Calculated properties

At the r2SCAN meta-GGA level, Au4CuSi [P-1] shows an elastic tensor component C45 of -3.9 GPa, an elastic tensor component C46 of 1.1 GPa and an elastic tensor component C56 of -7.1 GPa.

According to r2SCAN meta-GGA, In6Pd4Sr [I-42m] has an average QTAIM atomic volume of Sr of 19.6 Å³, an average QTAIM atomic volume of Pd of 21.6 Å³ and an average QTAIM atomic volume of In of 23.6 Å³.

According to r2SCAN meta-GGA, Ag2Y2Ge3 [Cmcm] has an average QTAIM atomic volume of Y of 16.7 Å³, an average QTAIM atomic volume of Ag of 19.6 Å³ and an average QTAIM atomic volume of Ge of 23.2 Å³.

At the r2SCAN+rVV10 level, Ca2KCs2Br7 [I4/mmm] shows a number of 5p electrons per cesium atom in filled states of 6.0, a VBM-referenced center of mass of the occupied Cs 5p partial DOS of -6.61 eV, a number of 3p electrons per potassium atom in filled states of 6.0, a VBM-referenced center of mass of the occupied K 3p partial DOS of -12.55 eV, a number of 4p electrons per bromine atom in filled states of 5.8 and a VBM-referenced center of mass of the occupied Br 4p partial DOS of -1.03 eV.

According to r2SCAN meta-GGA, Cu6GaGe [Pmm2] has a 400–700 nm absorption cross section per volume of a sphere in water in the small-particle limit of 21 μm²/μm³ and a 700–1350 nm absorption cross section per volume of a sphere in water in the small-particle limit of 2.2 μm²/μm³.

According to r2SCAN meta-GGA, Au3YLa2 [Cmmm] has a worst-axis ρ_0λ of 17.4 ×10⁻¹⁶ Ω m².

According to r2SCAN meta-GGA, PdSrGe2 [Cmcm] has a modulus of the palladium nuclear quadrupole coupling e²Qq/h of 56.7 MHz and a highest ν_NQR(Pd) of 15.7 MHz.

At the r2SCAN meta-GGA level, BiSnMg4 [C2/m] shows an avg. Im ε_inter for λ from 800 to 2500 nm of 7.0.

According to r2SCAN meta-GGA, Pt6ZrHf [P4/mmm] has a number of 5d electrons per hafnium atom in filled states of 2.9, a DOS-weighted average of E − E_F over occupied Hf 5d states of -4.80 eV, a number of 4d electrons per zirconium atom in filled states of 2.9, a DOS-weighted average of E − E_F over occupied Zr 4d states of -4.67 eV, a number of 5d electrons per platinum atom in filled states of 8.9 and a DOS-weighted average of E − E_F over occupied Pt 5d states of -4.49 eV.

According to r2SCAN meta-GGA, Ba3Rh2MoO9 [P63/mmc] has a m_n* parallel to the (001) plane of 9.5 m0 and an effective electron mass in the c direction of 5.8 m0.

According to r2SCAN meta-GGA, Zn8Ag3Ca3 [Immm] has a ħω_p of 4.77 eV, a Fermi-surface rms average of v_F of 6.28 ×10⁵ m/s, a ρ_0λ product of 14.8 ×10⁻¹⁶ Ω m², a lowest Drude plasma frequency of 4.31 eV, a maximum plasma frequency of 5.42 eV and a resistivity × MFP along the best axis of 11.6 ×10⁻¹⁶ Ω m².

According to r2SCAN+rVV10, PuScNa2Te4 [P2/m] has a VBM-referenced center of mass of the occupied Te 5s partial DOS of -10.67 eV, a number of 5p electrons per tellurium atom in filled states of 4.7 and a VBM-referenced center of mass of the occupied Te 5p partial DOS of -2.26 eV.

At the r2SCAN + spin-orbit coupling level, C24H30S2Se4 [P-1] shows a SOC-induced valence-band spin splitting of 0.00 meV, a spin-splitting parameter α of the valence band of 0.00 eV Å, a conduction-band spin splitting of 0.00 meV and a conduction-band spin-splitting constant α of 0.00 eV Å.

According to r2SCAN meta-GGA, MgH2P2O7 [C2/c] has an energy offset between the first and second valence bands of 0.00 eV.

At the r2SCAN+rVV10 level, Rb2NbSe2S [C2/m] shows a V/N of 33.9 Å^3/atom.

According to r2SCAN+U, ScFeCsF6 [C2] has a NN Sc–F separation of 2.01 Å, a NN Fe–F separation of 2.07 Å and a NN Cs–F separation of 3.00 Å.

According to r2SCAN meta-GGA, TmZnAl [P63/mmc] has an ε_1 at 633 nm of -5.2 and an absorptive part ε_2 of the complex permittivity for 633 nm light of 12.

According to r2SCAN meta-GGA, CaCuScSeS2 [Cmcm] has a hole effective mass along a of 0.43 m0, an effective hole mass along the crystallographic c axis of 0.88 m0 and a hole effective mass along b of 9.3 m0.

According to r2SCAN+rVV10 shifted to the HSE06 gap, Ag3Gd2RbTe5 [Cmcm] has a n_∞ of 2.91, a high-frequency relative permittivity of 8.47, a refractive index at 589 nm of 3.56, a long-wavelength birefringence of 0.184, a double refraction for 589 nm light of 0.381 and an E_onset (direct absorption, α = 1/μm) of 1.84 eV.

According to r2SCAN meta-GGA, KScSe2O8 [C2/m] has a principal EFG component V_zz at the K site of -1.68 ×10²¹ V/m², a η_Q(K) of 0.08, a modulus of the potassium nuclear quadrupole coupling e²Qq/h of 2.45 MHz, a highest ν_NQR(K) of 1.23 MHz, a principal EFG component V_zz at the Sc site of -1.30 ×10²¹ V/m² and a η_Q(Sc) of 0.63.

According to r2SCAN meta-GGA, GaCo2Ge2 [P-3m1] has a V/N of 13.4 Å^3/atom.

According to r2SCAN + spin-orbit coupling, SrAs [Pbca] has a SOC-induced valence-band spin splitting of 0.00 meV, a spin-splitting parameter α of the valence band of 0.00 eV Å, a conduction-band spin splitting of 0.00 meV and a conduction-band spin-splitting constant α of 0.00 eV Å.

At the r2SCAN meta-GGA level, Pd4Mg2ScCa [R-3m] (remark: metallic, and in good metals electrons carry most of the heat) shows a Pugh's ratio B/G of 3.05, a longitudinal wave speed c_L of 4.14 km s⁻¹, a v_t of 1.97 km s⁻¹, a Debye sound velocity v_D of 2.22 km s⁻¹, a Θ_D of 253 K and a κ_L,min of 0.66 W/m·K.

According to r2SCAN meta-GGA, V2LaSi2C [P4/mmm] has a m(V) of 0.68 Bohr magnetons, a m(Si) of -0.03 Bohr magnetons and a m(C) of -0.12 Bohr magnetons.

At the r2SCAN meta-GGA level, RuFe3Zr4 [P4/mmm] shows a ħω_p of 3.10 eV, a Fermi-surface rms average of v_F of 4.53 ×10⁵ m/s, a ρ_0λ product of 25.0 ×10⁻¹⁶ Ω m², a lowest Drude plasma frequency of 2.30 eV, a maximum plasma frequency of 3.43 eV and a resistivity × MFP along the best axis of 20.5 ×10⁻¹⁶ Ω m².

According to r2SCAN meta-GGA, V3Ca5O12Cl [P63/m] has an energy above the convex hull of 0.0 meV atom⁻¹, a cohesive energy of the solid of 5.96 eV per atom and a theoretical density of 3.22 g/cm³.

According to r2SCAN meta-GGA, Pt2YCa [Amm2] has an ε_1 at 633 nm of 7.6 and an absorptive part ε_2 of the complex permittivity for 633 nm light of 19.

According to r2SCAN meta-GGA, Al10Rh2Ca [Cmcm] has a reflectance at 450 nm of 63 %, a reflectance at 550 nm of 63 %, a reflectance at 633 nm of 63 % and a reflectance at 650 nm of 62 %.

At the r2SCAN meta-GGA level, La2NiPdN [P4/mmm] shows a m(Ni) of 0.31 Bohr magnetons and a m(N) of 0.10 Bohr magnetons.

According to r2SCAN+U shifted to the HSE06 gap, MoFeO4F [C2/c] has an E_onset (direct absorption, α = 1/μm) of 4.00 eV, a calculated absorption onset energy minus bandgap of 0.12 eV, an E_onset (direct absorption, α = 10/μm) of 4.25 eV, a direct contribution to the absorption coefficient at 589 nm of 0.00 per μm and an ideal solar cell efficiency for a 0.5 μm thick absorber with direct absorption only of 0.0 %.

At the r2SCAN+rVV10 level, HfFr2S3 [Cmcm] shows a formation energy per atom of -1.74 eV per atom.

At the r2SCAN+rVV10 level, C9H14AgN3O5 [P-1] shows a dE_g/dP of -188 meV/GPa, a calculated volume deformation potential of the band gap a_V of 3.06 eV, a calculated direct-gap volume deformation potential a_V of 3.19 eV and a hydrostatic bulk modulus of 16.3 GPa.